Calculated properties

DFT-r2SCAN predicts that Ti<sub>5</sub>Co<sub>4</sub>Al(110) (space group P4/mmm) (8.1 Å slab) (remark: doubtful) has a net moment of 0.19 μB per atom.

MACE-MPA-0 (machine-learned potential) predicts that TaNbPd<sub>10</sub>Ag<sub>4</sub> (space group Cmmm) has an energy of formation of -0.29 eV per atom.

BEEF-vdW gives Ca2Zn4AlGe3 (space group P-4m2) a density of states within about 0.4 eV of the Fermi level of 0.201 states/eV per atom.

DFT-HSE06 gives Sc<sub>3</sub>RuAg<sub>2</sub>(110) (space group P4/mmm) (9.2 Å slab) a work function of 3.66 eV.

r2SCAN+SOC gives the (100) surface of La4Pd2Ag5 (space group P2/m) (7.4 Å film) a density of states within about 0.2 eV of the Fermi level of 0.682 states/eV per atom.

DFT-r2SCAN gives the V<sub>Sr</sub><sup>×</sup> defect in SrInP (space group P3m1) (27 atoms/cell) (remark: doubtful) a net spin moment of the cell of 0.250 μB and a largest spin moment on one atom of 0.030 μB.

HSE03 gives CdHgTe<sub>2</sub>(11-20) (space group P3m1) (9.2 Å slab) a theoretical band gap of 1.68 eV.

mBEEF gives Yb<sub>3</sub>Si<sub>5</sub> (space group P31m) a density of states within about 0.4 eV of the Fermi level of 0.338 states/eV per atom.

PET-OMat-S (machine-learned potential) predicts that the (11-20) surface of TmPtP (space group P-6m2) (4.1 Å film) has a surface energy of 1.38 J/m².

MACE-MPA-0 (machine-learned potential) predicts that B substituting for C in Ti3AuC (space group Pm-3m) (1 in 8) has a substitution energy of 1.38 eV.

DFT-PBEsol predicts that Ba3Mg4La (space group P4/mmm) has a density of states within about 0.4 eV of the Fermi level of 0.995 states/eV per atom.

HISS predicts that Ta<sub>3</sub>Mo<sub>4</sub>(0001) (space group R-3m) (6.5 Å slab) (remark: doubtful: it includes the strain energy of another functional's geometry) has a surface energy of 4.20 J/m².

DFT-PBEsol predicts that the (110) surface of AuInSn (space group F-43m) (4.7 Å film) has a work function of 4.33 eV.

DFT-r2SCAN gives the Li<sub>Pt</sub> defect in PtS (space group P4<sub>2</sub>/mmc) (1/16 substitution) a lattice constant a of 3.483 Å, a lattice constant c of 6.169 Å, a mean distance from the doped site to its 4 nearest neighbours of 2.381 Å and a change in volume per atom of 0.247 %.

DFT-r2SCAN gives Ni<sub>2</sub>GeSi(001) (space group P2<sub>1</sub>/m) (17.0 Å slab) a density of states within about 0.2 eV of the Fermi level of 0.325 states/eV per atom.

DFT-HSE06 gives the B<sub>i</sub><sup>×</sup> defect in WB<sub>4</sub> (space group P6<sub>3</sub>/mmc) (40 atoms/cell) a density of states within about 0.4 eV of the Fermi level of 0.119 states/eV per atom.